Q: What does r²SCAN+rVV10//rev-vdW-DF2 give for 1,3-CHD/Rh(100) (1.16 nm² cell, chd: 1,3-cyclohexadiene) (remark: not checked against measurements)?
A: The mean adsorption energy per adsorbate (negative if bound) (0.9 per nm²) is -3.12 eV, the mean adsorption energy per adsorbate (negative if bound) (1.7 per nm²) is -3.02 eV and the mean adsorption energy per adsorbate (negative if bound) (3.4 per nm²) is -2.38 eV.

Q: What does RPBE//rev-vdW-DF2 give for an adlayer of vtms on Al/Cu-terminated η2-CuAl(001) (axes b < c < a) (1.48 nm² cell, vtms: vinyltrimethylsilane, SiC5H12) (remark: not checked against measurements; a forced packing, past saturation)?
A: The mean adsorption energy per adsorbate (negative if bound) (4.1 per nm²) is 1.83 eV.

Q: What does optB88-vdW//rev-vdW-DF2 give for an adlayer of AlCl on Al/Cu-terminated θ-CuAl2(101) (1.41 nm² cell) (remark: not checked against measurements)?
A: The mean adsorption energy per adsorbate (negative if bound) (0.7 per nm²) is -1.80 eV, the mean adsorption energy per adsorbate (negative if bound) (4.3 per nm²) is -1.91 eV, the mean adsorption energy per adsorbate (negative if bound) (5.7 per nm²) is -1.92 eV, the mean adsorption energy per adsorbate (negative if bound) (7.1 per nm²) is -1.93 eV, the mean adsorption energy per adsorbate (negative if bound) (8.5 per nm²) is -1.88 eV and the mean adsorption energy per adsorbate (negative if bound) (9.9 per nm²) is -1.80 eV.

Task: estimate the r²SCAN+rVV10//rev-vdW-DF2 result for AlF/Ir(100) (A = 1.19 nm²) (remark: not checked against measurements).
Answer: mean adsorption energy per adsorbate (negative if bound) (0.8 per nm²) -4.71 eV, mean adsorption energy per adsorbate (negative if bound) (3.4 per nm²) -4.99 eV, mean adsorption energy per adsorbate (negative if bound) (6.7 per nm²) -5.01 eV, mean adsorption energy per adsorbate (negative if bound) (8.4 per nm²) -4.92 eV, mean adsorption energy per adsorbate (negative if bound) (10.1 per nm²) -4.82 eV and mean adsorption energy per adsorbate (negative if bound) (11.8 per nm²) -4.68 eV